Simulation summary

## Li₂AcCu₉ (P4/mbm, no. 127)
DFT (r2SCAN) results
net magnetic moment μ: 0.0 μB per atom

## Rh5Ga2Al (Pbam)
DFT (r2SCAN) results
net magnetic moment μ: 0.0 μB per atom

## CaPd2As (Pnma)
DFT (r2SCAN) results
net magnetic moment μ: 0.0 μB per atom

## Zr₄Rh₇Ge₆ (Im3̄m, no. 229)
DFT (r2SCAN) results
net magnetic moment μ: 0.0 μB per atom

## BiSb₂Te₃ (P3̄m1, no. 164)
DFT (r2SCAN) results
net magnetic moment μ: 0.0 μB per atom

## MgTaRu₂ (Fm3̄m, no. 225)
DFT (r2SCAN) results
net magnetic moment μ: 0.0 μB per atom

## half-Heusler TiNiSn (F4̄3m, no. 216)
DFT (r2SCAN) results
net magnetic moment μ: 0.0 μB per atom

## La₂Au₅Ge₃ (Ibam, no. 72)
DFT (r2SCAN) results
net magnetic moment μ: 0.0 μB per atom

## Ba₂Ga (Pnma, no. 62)
vdW-DF3-opt2 results
net magnetic moment μ: 0.0 μB per atom

## GdZnSi (P6̄m2, no. 187)
r2SCAN+rVV10 results
net magnetic moment μ: 2.5 μB per atom

## Ba3AuIn (Fmmm)
DFT (r2SCAN) results
net magnetic moment μ: 0.0 μB per atom

## Zr₃N₄ (Pnma, no. 62)
r2SCAN+rVV10 results
net magnetic moment μ: 0.0 μB per atom

## ZrPtGe₂ (P4/nmm, no. 129)
DFT (r2SCAN) results
net magnetic moment μ: 0.0 μB per atom

## ErHgIn2 (P4/mmm)
r2SCAN+rVV10 results
remark: 4f moments left out
net magnetic moment μ: 0.0 μB per atom

## UMnZn₂ (P2₁/m, no. 11)
DFT (r2SCAN) results
net magnetic moment μ: 0.1 μB per atom

## Na₅Gd₄Si₄O₁₆F (I4̄, no. 82)
DFT (r2SCAN) results
remark: the magnetic order is undecided
net magnetic moment μ: 0.0 μB per atom

## CaSb₂O₆ (P4₂/mnm, no. 136)
hybrid DFT (HSE06) results
net magnetic moment μ: 0.0 μB per atom

## BaLa2Se4 (I-42d)
r2SCAN+rVV10 results
net magnetic moment μ: 0.0 μB per atom

## rock-salt ZnO
hybrid DFT (HSE06) results
net magnetic moment μ: 0.0 μB per atom
measured: ZnO (P63mc): saturation moment per atom = 0.0045 μB (298 K, defect-induced, 480 nm sputtered oxygen-tuned film; thicker films diamagnetic, SQUID magnetometry)

## LuScO₃ (Ibca, no. 73)
r2SCAN+rVV10 results
net magnetic moment μ: 0.0 μB per atom

## Ba2NiO4 (I4/mmm)
DFT (r2SCAN) results
remark: the magnetic order is undecided
net magnetic moment μ: 0.1 μB per atom

## Ag₈CdZn₁₅Ga₈S₃₂ (I4̄, no. 82)
r2SCANh results
net magnetic moment μ: 0.0 μB per atom

## NiAs-type NbS (P6₃/mmc, no. 194)
r2SCAN+rVV10 results
net magnetic moment μ: 0.0 μB per atom

## AgC2O2 (P21/c)
r2SCAN+rVV10 results
net magnetic moment μ: 0.0 μB per atom